DFT results

Compound  Space group  Theory  Result
Ti2SiSb3  P-4m2  r2SCAN  field gradient Vzz (Ti) -2.03 ×10²¹ V/m²; field gradient's asymmetry (Ti) 0.35; quadrupole coupling size (Ti) 12.2 MHz; highest NQR line (Ti) 2.57 MHz; field gradient Vzz (Si) -5.17 ×10²¹ V/m²; field gradient's asymmetry (Si) 0.00
Fr$_{2}$SnO$_{3}$  Cmcm  r2SCAN  field gradient Vzz (Fr) -13.4 ×10²¹ V/m²; field gradient's asymmetry (Fr) 0.03; field gradient Vzz (Sn) 6.32 ×10²¹ V/m²; field gradient's asymmetry (Sn) 0.92
CaYAgTe3  P21/m  r2SCAN+rVV10  field gradient Vzz (Ag) 2.04 ×10²¹ V/m²; field gradient's asymmetry (Ag) 0.83; field gradient Vzz (Ca) -1.32 ×10²¹ V/m²; field gradient's asymmetry (Ca) 0.46; quadrupole coupling size (Ca) 1.31 MHz; highest NQR line (Ca) 0.274 MHz
Mg$_{3}$Rh$_{4}$Ga  P4/mmm  r2SCAN  field gradient Vzz (Ga) 0.05 ×10²¹ V/m²; field gradient's asymmetry (Ga) 0.00; quadrupole coupling size (Ga) 0.190 MHz; highest NQR line (Ga) 0.095 MHz